Computed values

- CoPt4Ge3 (space group I4/mmm): hybrid DFT (HSE06) electronic density of states near the Fermi level (within about 0.4 eV) 0.313 states/eV per atom, largest local magnetic moment (spin contribution) 2.219 μ_B
- tetragonal Al3NiPtRh (space group No. 139): optB88-vdW electronic density of states near the Fermi level (within about 0.4 eV) 0.380 states/eV per atom
- trigonal C3NbSi2 (space group No. 156), pressure: 6 GPa: DFT-PBEsol electronic density of states near the Fermi level (within about 0.4 eV) 0.233 states/eV per atom
- La6Bi3PSe2 (space group C2/m): DFT (LDA) electronic density of states near the Fermi level (within about 0.4 eV) 0.354 states/eV per atom
- tetragonal K2PRb (space group No. 123), ordering with P4/mmm symmetry, 67% of pairs unlike: DFT (r2SCAN) electronic density of states near the Fermi level (within about 0.4 eV) 0.385 states/eV per atom, energy relative to the Fm-3m ordering 249.0 meV atom⁻¹
- orthorhombic Al6ScY2Zn6 (space group No. 69), uniaxially strained by -2.4% along [001]: DFT-PBEsol electronic density of states near the Fermi level (within about 0.4 eV) 0.278 states/eV per atom, E_strain 5.211 meV atom⁻¹, uniaxial stress (tension positive) -4.040 GPa
- tetragonal BaCaCoMnO5 (space group No. 139): optPBE-vdW electronic density of states near the Fermi level (within about 0.4 eV) 0.493 states/eV per atom, spin polarization P close to the Fermi level -32.89 %, largest local magnetic moment (spin contribution) 3.030 μ_B
- trigonal FePd2Pt (space group No. 156), parallel spins: DFT-PBEsol electronic density of states near the Fermi level (within about 0.4 eV) 0.983 states/eV per atom, spin polarization P close to the Fermi level -7.67 %, largest local magnetic moment (spin contribution) 2.907 μ_B
- orthorhombic CdCo6Li2Si3 (space group No. 65), with the lattice vectors of Co6Zn2CdSi3: HISS (remark: doubtful: the cells may be in different spin or electronic states, so their differences needn't come from the stated change) electronic density of states near the Fermi level (within about 0.4 eV) 0.230 states/eV per atom
- cubic Ge6Hf4Ni7 (space group No. 229), pressure: 2.5 GPa: DFT-PBEsol electronic density of states near the Fermi level (within about 0.4 eV) 0.731 states/eV per atom
- orthorhombic CoSe5Ta (space group No. 63): HISS electronic density of states near the Fermi level (within about 0.4 eV) 0.316 states/eV per atom
- tetragonal C8CoRu3Sc4 (space group No. 121), pressure: 6 GPa: hybrid DFT (HSE06) electronic density of states near the Fermi level (within about 0.4 eV) 0.321 states/eV per atom
- HfZrPt12In2 (space group I4/mmm): mBEEF electronic density of states near the Fermi level (within about 0.4 eV) 0.471 states/eV per atom
- monoclinic NbSe5Ta (space group No. 12): DFT (r2SCAN) electronic density of states near the Fermi level (within about 0.4 eV) 0.544 states/eV per atom
- trigonal HfMo2N4Nb (space group No. 164), ordering with P-3m1 symmetry, 0% of pairs unlike: DFT-PBEsol electronic density of states near the Fermi level (within about 0.4 eV) 0.463 states/eV per atom, energy relative to the P3m1 ordering -2.113 meV atom⁻¹
- monoclinic C8Cr3Hf2Ta3 (space group No. 10): BEEF-vdW electronic density of states near the Fermi level (within about 0.4 eV) 0.451 states/eV per atom, spin polarization P close to the Fermi level 32.55 %, largest local magnetic moment (spin contribution) 1.919 μ_B
- orthorhombic Bi2S7Sr2 (space group No. 74): HLE17 electronic density of states near the Fermi level (within about 0.4 eV) 0.268 states/eV per atom
- tetragonal Ag8BiCa2Sb (space group No. 115), +2.25% shear deformation between [100] and [001]: hybrid DFT (HSE06) electronic density of states near the Fermi level (within about 0.4 eV) 0.312 states/eV per atom, E_strain 0.991 meV atom⁻¹, shear component of the stress tensor 0.640 GPa
- trigonal BaMnO6Os (space group No. 162): DFT-PBEsol electronic density of states near the Fermi level (within about 0.4 eV) 0.457 states/eV per atom, spin polarization P close to the Fermi level 32.55 %, largest local magnetic moment (spin contribution) 2.193 μ_B, energy relative to the P312 ordering 63.91 meV atom⁻¹
- orthorhombic Mo11W (space group No. 71), +3.6% shear deformation between [001] and [010]: DFT-PBEsol electronic density of states near the Fermi level (within about 0.4 eV) 0.640 states/eV per atom, E_strain 7.043 meV atom⁻¹, shear component of the stress tensor 4.048 GPa
- tetragonal AgF6HoRb2 (space group No. 123): DFT (r2SCAN) electronic density of states near the Fermi level (within about 0.4 eV) 0.391 states/eV per atom, spin polarization P close to the Fermi level -89.51 %, largest local magnetic moment (spin contribution) 3.804 μ_B
- NdRh6Ge4 (space group P-6m2), at 4 GPa: LDA (VWN) electronic density of states near the Fermi level (within about 0.4 eV) 1.947 states/eV per atom
- orthorhombic CuIr3Zn4 (space group No. 69): SCAN+rVV10 electronic density of states near the Fermi level (within about 0.4 eV) 0.428 states/eV per atom
- tetragonal Ir2Ti (space group No. 141), with the lattice vectors of TiCo2: DFT (r2SCAN) (remark: doubtful: a control may not isolate what it is meant to, or may not be quite as described) electronic density of states near the Fermi level (within about 0.4 eV) 0.462 states/eV per atom